Cs2KMoBrF5 (#107) (-1.5% (001) biaxial strain) was studied in DFT-HSE06, where its strain perpendicular to the (001) plane equals 3.198 %. Ba2MgF6 (I4/mmm) (-0.75% biaxial strain in the (001) plane) was studied in DFT-r2SCAN, where its strain perpendicular to the (001) plane equals 0.762 %. Al3P2Sb (I-4m2) (+1% biaxial strain in the (001) plane) was studied in DFT-r2SCAN, where its strain perpendicular to the (001) plane equals -0.997 %. Within DFT-r2SCAN, RbNa2SbO4 (I-42m) (+2% biaxial strain in the (001) plane) is found to have a strain perpendicular to the (001) plane of -2.049 %. rubidium gold iodide (Rb5AuI4) (#139) (+1.5% (001) biaxial strain) was studied in DFT-r2SCAN, where its strain perpendicular to the (001) plane equals -0.285 %. Nb8Ag intermetallic (#139) (+0.5% (001) biaxial strain) was studied in DFT-r2SCAN, where its strain perpendicular to the (001) plane equals -0.537 %. Within DFT-HSE06, scandium gallium nitride (Sc2GaN3) (#139) (+2% (001) biaxial strain) is found to have a strain perpendicular to the (001) plane of -1.477 %. Within DFT-HSE06, ordered Mg0.25Hg0.25Zn0.5Se (#115) (-3% (001) biaxial strain) is found to have a strain perpendicular to the (001) plane of 3.673 %. ordered Pd4Te0.5S0.5 (#81) (-2.4% (001) biaxial strain) was studied in DFT-r2SCAN, where its strain perpendicular to the (001) plane equals 3.933 %. Within DFT-HSE06, silver arsenide (Ag3As11) (#8) (+1% (001) biaxial strain) (remark: doubtful: a label or description may not fit the structure that was computed) is found to have a strain perpendicular to the (001) plane of -0.686 %. Within DFT-r2SCAN, BaSrCuO2Se (#139) (+0.5% (001) biaxial strain) is found to have a strain perpendicular to the (001) plane of -0.265 %. B2NP (#115) (+1.6% (001) biaxial strain) was studied in DFT-PBEsol, where its strain perpendicular to the (001) plane equals -0.754 %.